1. monoclinic HfO2, Ta_i, net spin 1 μB at charge 0 and 0 μB at charge -1: r2SCAN meta-GGA (remark: such barriers missed their lab check, and real ones can be far lower) height of the crossing point above the initial-state minimum in the configuration coordinate diagram, electron capture at q = 0 0.02 eV, non-radiative electron-capture barrier by Marcus theory, starting from charge state 0 0.02 eV
2. MgO [Fm-3m], P on O's site, net spin 2 μB at charge +1 and 1 μB at charge 0: HISS (remark: the carrier changes its orbital on the way; from an extrapolated curve; such barriers missed their lab check, and real ones can be far lower) classical hole-capture energy barrier from the crossing of the configuration-coordinate curves, initial charge 0 0.57 eV